Computed values

Within r2SCAN+rVV10, the initially bare monoclinic HfO2 (-111) surface after exchanging 3.1 O nm⁻² for 2 Br apiece (1.31 nm² cell) (remark: from a provisional projection) is found to have a bond-averaged Br-Hf ICOHP for added Br atoms with Hf coordination number 2 of -2.92 eV and a mean bromine–hafnium bond order (ICOBI) for added bromine bound to 2 Hf of 0.50.